{"compound": "Al substituting for In near the a-Al2O3/a-In3GaZn2O8 interface", "system": "a-In3GaZn2O8 side of interface 1, d = 6.6 Å", "method": "HSE", "remark": "one site in one model; shallow levels aren't counted", "stable charge across the gap of amorphous In3GaZn2O8 [e]": 0.00}
{"compound": "decomposition of adsorbed CH2C(O)CHCCHC to adsorbed CCHCCHCO and adsorbed CH2 on the Ir(111) surface", "method": "RPBE//rev-vdW-DF2", "activation barrier from the adsorbed reactant [eV]": 1.06}